Crystal  Symmetry  Case  Functional  Result
triclinic Ag2Cu2O2(SeO3)  P-1  -  r2SCAN+rVV10  volume 13.0 Å³/atom
cubic AlGe12  P-43m  spin-unpolarized  DFT-r2SCAN  E_form 0.02 eV per atom